First-principles data

Task: estimate the PBEsol result for polar Pca2₁ HfO2 containing Lu on 6.25% of cation sites together with compensating O-site vacancies on 1.56% of O sites (zero stress, single Hf30Lu2O63 SQS, single domain, axis 1 ∥ long axis, axis 3 ∥ P (fluorite reference)) (remark: not checked against measurements).
Answer: elastic constant C11 375 GPa, elastic constant C22 383 GPa, elastic constant C33 381 GPa, elastic constant C23 129 GPa, elastic constant C13 119 GPa and elastic constant C12 150 GPa

Q: What does LDA give for Hf0.5Zr0.5O2 (polar orthorhombic, Pca2_1) co-doped with Y on 6.25% and Ce on 3.12% of cation sites, with charge-compensating vacancies on 1.56% of the O sublattice (zero stress, single Zr15Hf14Y2CeO63 SQS, single domain, axis 1 ∥ long axis, axis 3 ∥ P (fluorite reference)) (remark: not checked against measurements)?
A: The elastic constant C11 is 388 GPa, the elastic constant C22 is 388 GPa, the elastic constant C33 is 381 GPa, the elastic constant C23 is 134 GPa, the elastic constant C13 is 136 GPa and the elastic constant C12 is 164 GPa.

Task: estimate the PBEsol result for polar orthorhombic (Pca21) HfO2 with Al on 6.25% of the cation sites, Sc on 6.25% of the cation sites and compensating vacancies on 3.12% of the O sites (stress-free, one quasi-random Hf28Al2Sc2O62 cell, single domain, axis 1 the long one and 3 along the polarization as counted from fluorite) (remark: not checked against measurements).
Answer: elastic constant C11 292 GPa, elastic constant C22 364 GPa, elastic constant C33 379 GPa, elastic constant C23 132 GPa, elastic constant C13 80 GPa and elastic constant C12 118 GPa

Task: estimate the r2SCAN result for wz-AlN:Ca,Ti with 8.33% Ca and 8.33% Ti as percentages of all cation sites ((0001) monodomain film, in-plane biaxial strain 0%, a single quasi-random Al40Ca4Ti4N48 configuration) (remark: not checked against measurements).
Answer: elastic constant C11 337 GPa, elastic constant C12 137 GPa, elastic constant C13 115 GPa, elastic constant C33 298 GPa and elastic constant C44 103 GPa

Task: estimate the LDA result for wz-ZnO:Na,Sc with 4.17% Na and 4.17% Sc as percentages of all cation sites (zero pressure, one Zn44Na2Sc2O48 SQS, single-domain state) (remark: not checked against measurements).
Answer: elastic constant C11 210 GPa, elastic constant C12 133 GPa, elastic constant C13 119 GPa, elastic constant C33 209 GPa and elastic constant C44 36 GPa

Task: estimate the r2SCAN result for wurtzite Al0.75Sc0.25N doped with 8.33% B on the cation sites ((0001) monodomain film, in-plane biaxial strain +1%, a single quasi-random Al32Sc12B4N48 configuration) (remark: not checked against measurements).
Answer: elastic constant C11 292 GPa, elastic constant C12 129 GPa, elastic constant C13 119 GPa, elastic constant C33 224 GPa and elastic constant C44 107 GPa

Q: What does r2SCAN give for wurtzite Zn0.67Mg0.33O doped with 16.7% Be on the cation sites (zero pressure, one Zn24Mg16Be8O48 SQS, single-domain state) (remark: not checked against measurements)?
A: The elastic constant C11 is 223 GPa, the elastic constant C12 is 119 GPa, the elastic constant C13 is 108 GPa, the elastic constant C33 is 210 GPa and the elastic constant C44 is 53 GPa.

Q: What does PBEsol give for wurtzite GaN with Li on 12.5% of the cation sites and Ta on 12.5% of the cation sites (stress-free, one quasi-random Ga36Li6Ta6N48 cell, single domain) (remark: not checked against measurements; the gap is narrow, which makes responses unsure)?
A: The elastic constant C11 is 263 GPa, the elastic constant C12 is 121 GPa, the elastic constant C13 is 86 GPa, the elastic constant C33 is 208 GPa and the elastic constant C44 is 75 GPa.